{"formula": "K2PbSeTe", "sg": "P21/m", "xc": "DFT-HSE06", "calculated band gap [eV]": 1.58}